| Formula | Symmetry | System | Method | Bond distance r_Si–Zn (bond with the largest elongation, shear strain 17.5%) [Å] | Bond distance r_Si–Zn (bond with the largest elongation, shear strain 21%) [Å] | Bond distance r_Si–Zn (bond with the largest elongation, shear strain 24.5%) [Å] | Bond distance r_Si–Zn (bond with the largest elongation, shear strain 28%) [Å] | Bond distance r_Si–Zn (bond with the largest elongation, shear strain 31.5%) [Å] | Bond distance r_Si–Zn (bond with the largest elongation, shear strain 35%) [Å] |
|---|---|---|---|---|---|---|---|---|---|
| Si | Fd-3m | ordered alloy with Zn on 1 of 16 Si sites, neutral Si15Zn cell of symmetry F-43m, in shear on (111) along [11-2], other stresses relaxed | DFT (r2SCAN) | 2.387 | 2.401 | 2.419 | 2.440 | 2.462 | 2.483 |